Simulation summary

ZrSnSSe3, sheet / revPBE / computed band gap: 0.00 eV
Pt4AgLiIn2 (P4/mmm), at the lattice parameters of Pt4AgCuIn2 / DFT-PBEsol / computed band gap: 0.00 eV